Simulation summary

Task: estimate the HSE06 result for a Fe–P defect pair (Fe$_{Ga}$–P$_{N}$) in wurtzite GaN (space group P6$_{3}$mc) (charge +1, spin 2, about C3v symmetry, nucleus: Ga with 4 N at 1.96 Å, 5.58 Å from the atom with the most spin) (remark: may be spin-contaminated).
Answer: quadrupole coupling eQVzz/h of ⁶⁹Ga 0.05 MHz, net spin on the atom (in its Voronoi cell) 0.000 electrons and net p spin on the atom (in its PAW sphere) 0.001 electrons

Task: estimate the HSE06 result for a N–Ga defect pair (N$_{O}$–Ga$_{i}$) in beta-Ga$_{2}$O$_{3}$ (space group C2/m) (charge +1, spin 1/2, on the O site with 3 Ga at a mean 1.87 Å, about Cs symmetry, nucleus: Ga with 4 O at 1.85 to 2.14 Å and 1 Ga at 2.52 Å, part of the defect, 2.52 Å from the atom with the most spin) (remark: this charge is never the stable one).
Answer: quadrupole coupling eQVzz/h of ⁶⁹Ga -28.5 MHz, field-gradient asymmetry η 0.77, net spin on the atom (in its Voronoi cell) 0.210 electrons, net s spin on the atom (in its PAW sphere) 0.060 electrons, net p spin on the atom (in its PAW sphere) 0.066 electrons and net d spin on the atom (in its PAW sphere) 0.030 electrons

Task: estimate the PBEsol on HSE06 geometries result for a Ga–Ta defect pair (Ga$_{Hf}$–Ta$_{Hf}$) in HfO$_{4}$Zr (space group Pc) (polar orthorhombic phase, Hf and Zr in alternate (001) planes, charge +1, spin 1/2, about C1 symmetry, nucleus: Ga with 6 O at 1.97 to 2.05 Å, part of the defect, 2.02 Å from the atom with the most spin) (remark: a lower, rearranged state exists).
Answer: quadrupole coupling eQVzz/h of ⁶⁹Ga 11.3 MHz and net spin on the atom (in its Voronoi cell) -0.007 electrons

Task: estimate the r²SCAN on HSE06 geometries result for a Ga–Zn defect pair (Ga$_{In}$–Zn$_{In}$) in bixbyite In$_{2}$O$_{3}$ (charge 0, spin 1/2, on the In site with 6 O at a mean 2.18 Å and the In site with 6 O at a mean 2.19 Å, about C1 symmetry, nucleus: Ga with 6 O at 1.97 to 2.12 Å, part of the defect, 2.12 Å from the atom with the most spin) (remark: a lower, rearranged state exists).
Answer: quadrupole coupling eQVzz/h of ⁶⁹Ga 14.5 MHz and net spin on the atom (in its Voronoi cell) -0.008 electrons

Task: estimate the HSE06 result for a Ga–Mg defect pair (Ga$_{Al}$–Mg$_{Al}$) in 2H-AlN (charge 0, spin 1/2, about Cs symmetry, nucleus: Ga with 4 N at 1.92 to 1.96 Å, part of the defect, 1.96 Å from the atom with the most spin).
Answer: quadrupole coupling eQVzz/h of ⁶⁹Ga 19.3 MHz, field-gradient asymmetry η 0.48, net spin on the atom (in its Voronoi cell) -0.006 electrons, net s spin on the atom (in its PAW sphere) -0.005 electrons, net p spin on the atom (in its PAW sphere) -0.008 electrons and net d spin on the atom (in its PAW sphere) 0.009 electrons

Task: estimate the HSE06 result for a Ga–H defect pair (Ga$_{Mg}$–H$_{i}$) in B1 MgO (charge -1, spin 1/2, about C3v symmetry, nucleus: Ga with 1 H at 1.61 Å, part of the defect and with the most spin) (remark: this charge is never the stable one).
Answer: quadrupole coupling eQVzz/h of ⁶⁹Ga -50.4 MHz, field-gradient asymmetry η 0.00, net spin on the atom (in its Voronoi cell) 0.412 electrons, net s spin on the atom (in its PAW sphere) 0.360 electrons, net p spin on the atom (in its PAW sphere) 0.040 electrons and net d spin on the atom (in its PAW sphere) 0.002 electrons

Q: What does DD-PBE0 on HSE06 geometries give for a Ga–Si defect pair (Ga$_{Al}$–Si$_{Al}$) in theta-Al$_{2}$O$_{3}$ (charge 0, spin 1/2, on the Al site with 4 O at a mean 1.77 Å and the Al site with 4 O at a mean 1.77 Å, about C1 symmetry, nucleus: Ga with 4 O at 1.84 to 1.95 Å, part of the defect, 2.56 Å from the atom with the most spin) (remark: this charge is never the stable one)?
A: The quadrupole coupling eQVzz/h of ⁶⁹Ga is 28.0 MHz and the net spin on the atom (in its Voronoi cell) is 0.245 electrons.